{"formula": "Mn7Be4Si10", "sg": "I4/mmm", "xc": "PBEsol", "mass per unit volume [g/cm3]": 5.29, "density of states at the Fermi level [per eV per atom]": 0.19}
{"formula": "LiBSe2", "sg": "I-42d", "xc": "r²SCAN", "V/N [A^3/atom]": 17.8}
{"formula": "ZnBeSiO4", "sg": "I212121", "xc": "r²SCAN", "clamped-ion permittivity ε∞ computed with the r2SCAN functional": 3.11}
{"formula": "LiMnFe2O4", "sg": "P1", "case": "start: HSE06", "xc": "G0W0 from HSE06", "HSE06+G0W0 band gap [eV]": 1.09, "spin-conserving Eg^dir (G0W0/HSE06) [eV]": 1.11, "exchange splitting of the conduction band minimum from G0W0 on top of HSE06 [eV]": 1.84, "energy separation between spin-up and spin-down valence band maxima from one-shot GW on HSE06 [eV]": 1.98}